First-principles data

## (010)-oriented β-Ga$_2$O$_3$ with a hydroxylated surface (terminal OH: 5.8 × 10¹⁴ cm⁻², bridging OH: 5.8 × 10¹⁴ cm⁻²), O atom (in C4H10GaO3; bonded to C and O) of the adsorbed product of the step O-GaEt2* + O3 → O-GaEt(CH2CH2-OOOH)* (earlier: GaEt3 binds at O-H and loses Et as C2H6), adsorption density 0.73 nm⁻²
HSE06 ΔSCF on r2SCAN+rVV10 geometries results
remark: not checked against measurements; the product may have lower forms; less sure, as electrons probably drifted into a level that the hole pulls down
O 1s core-level shift (CLS) from O bonded to O in the free O$_3$ molecule: -3.00 eV

## a-InGaO (In:Ga = 2:1), In atom (bonded to 6 O at 2.07 to 2.31 Å), undefected host, quenched structure no. 4
r2SCAN with semicore states results
remark: such values missed their lab check, which had only other elements; a learned potential made the glass
¹¹⁵In C_Q: 174 MHz

## clean diamond(001)-(2×1) surface, neutral Ge atom on C's site, surface supercell of 1.01 nm²
RPBE//r2SCAN+rVV10 results
remark: r2SCAN+rVV10 missed its lab check; its electronic state is in doubt
energy change on moving the atom from the ninth to the second layer: -3.22 eV
segregation energy to the 3rd atomic layer from the 9th, between the dimer rows (negative = energetically favored): -2.47 eV
layer-9-to-layer-4 segregation energy, inter-row position, negative values favour segregation: -1.84 eV
segregation energy from the ninth to the fourth atomic layer (under a dimer row), negative if favourable: 1.53 eV
layer-9-to-layer-6 segregation energy, negative values favour segregation: -0.09 eV

## V_As defect in the vicinity of the interface between Al$_2$O$_3$ and the In-terminated (001) surface of InAs, 2.0 Å into the InAs from interface 1, the upper cation-terminated (001) face of InAs against Al2O3, at a site bonded to 4 In, Fermi level at the VBM of InAs, against grey As
r²SCAN results
remark: one site in one model; includes a wider rearrangement of the stack; the defect moves or rebonds away from this site; a charge may be bound only by the small cell; not checked against measurements
formation energy of the defect with charge q = 0: 1.87 eV

## a-InGaO (In:Ga = 1:2), O atom (bonded to 1 In and 3 Ga; 2.80 Å from the defect) at interstitial H (charge -1; as H on metal; nearest metals Ga at 1.7 Å, In at 2.1 Å, Ga at 2.5 Å, Ga at 3.1 Å and Ga at 3.4 Å)
r²SCAN results
remark: not checked against measurements; a learned potential made the glass; usually not the lowest form at this charge; without the cell's charged background, about 0.2 eV higher per unit of positive charge; with the core hole its sign may differ
O 1s binding energy shift in the initial-state approximation, relative to the O mean in the pristine film: 0.65 eV
initial-state O 1s core-level binding energy shift relative to the same atom in the defect-free structure: -0.41 eV

## rutile GeO2 (space group P42/mnm), N on O's site next to interstitial H, charge +1, Cs symmetry, atom: the defect's H, with 1 O as neighbours
r²SCAN results
on-site force constant along the stiffest axis (all other atoms fixed): 38.1 eV/Å²
on-site IFC (intermediate axis, other atoms fixed): 5.88 eV/Å²
lowest eigenvalue of the single-atom Hessian (all other atoms frozen): 2.93 eV/Å²
harmonic zero-point energy difference (H minus D): 95 meV

## alpha-Al$_2$O$_3$, La–Cl defect pair (La$_{\mathrm{Al}}$–Cl$_{\mathrm{O}}$), charge 0, spin 1/2, about C1 symmetry, nucleus: O with 4 Al at 1.80 to 1.99 Å, 3.34 Å from the atom with the most spin
r2SCAN on HSE06 geometries results
remark: this charge is never the stable one; in a test radical the isotropic part was over 25% off the all-electron value
¹⁷O A$_{iso}$: -167 MHz
A$_{dip}$(¹⁷O) (A∥ = A$_{iso}$ + 2A_dip): -8.04 MHz

## dimer-reconstructed Si(100)-(2×1) surface with each dimer atom capped by one I, etch step (*Si)2(*SiI)SiI + Br(g) → (*Si)2SiIBr + *SiI• (Br• breaking the Si-Si dimer bond), cell area 1.18 nm²
transition-state theory on r2SCAN+rVV10 results
remark: this method missed its lab check on barriers; includes the strain of a crowded layer; semilocal DFT tends to lower or remove radicals' barriers
log10 of the first-order rate constant in s⁻¹ for reaction of the adsorbed reactant at 25 °C: -6.4
log10 of the first-order rate constant in s⁻¹ for reaction of the adsorbed reactant at 250 °C: 1.4
log10 of the first-order rate constant in s⁻¹ for reaction of the adsorbed reactant at 600 °C: 5.6